Computed values

1. 4H-SiC in P63mc, As on Si's site next to Cl on C's site, 4H polytype, charge +1, spin 1/2, on the hexagonal site of C and the hexagonal site of Si, about Cs symmetry, nucleus: C with 4 Si at 1.88 to 1.89 Å, 4.4 Å from the atom with the most spin: HSE A(¹³C) principal value (smallest in magnitude) 21.8 MHz, middle principal component of the carbon-13 HFC tensor (ordered by magnitude) 21.8 MHz, largest-magnitude principal value of the ¹³C hyperfine tensor 26.0 MHz, core polarisation term of the ¹³C isotropic HFCC -0.92 MHz